DFT results

Y2Mo2Ge2C (C2/m), (100) surface plane, d_slab = 13.7 Å by LDA → workfunction 3.78 eV
Fe7GaAl4 (P-3m1), (10-10) surface plane, d_slab = 3.5 Å by LDA → workfunction 4.15 eV
SrMgZn (P-6m2), (11-20) surface, 4.8 Å film by HSE06 → workfunction 2.98 eV
C40 TaSi2 (P6422), (11-20) surface, 10.3 Å film by r²SCAN → workfunction 4.24 eV; vs experiment: TaSi2 (P6222): work function = 4.71 eV (298 K)